Computed values

Task: estimate the hybrid DFT (HSE06) result for V_N in aluminum nitride (AlN) (charge +1) (remark: a lower structure may have been missed; this charge state may not be the stable one).
Answer: distance of the 3 nearest-neighbour Al atoms from the vacant lattice site 1.94 Å and d(vac–Al) for the 4th nearest Al atom 1.99 Å